Simulation summary

| crystal | symmetry | theory | remark | result |
|---|---|---|---|---|
| AsSb$_3$Se$_4$Te$_2$ | Pm | HSE06+D3(BJ) | - | formation energy -0.15 eV/atom |
| Ca2Ga2Se5 | P-3m1 | HSE06+D3 | - | volume 26.2 Å³/atom |
| Pb$_4$S$_3$Se | Pmmm | PBEsol | - | volume 26.4 Å³/atom |
| PbInN | P4/nmm | HSE06 | - | formation energy 0.63 eV/atom |
| Ca$_3$Al$_2$S$_6$ | R3 | LDA | - | volume 23.2 Å³/atom |
| CaCuO$_2$ | P4/mmm | PBEsol+DMFT | - | largest lasting moment of a d shell in the paramagnet 0.235 μB; largest instantaneous moment of a d shell 0.792 μB; mass enhancement of the quasiparticles 2.071 |
| CdAl$_4$As$_4$Te | R3m | SCAN | doubtful: it includes the strain energy of another functional's geometry | formation energy -0.51 eV/atom |
| K2La2SSe3 | P3m1 | OFR2 | - | volume 30.5 Å³/atom |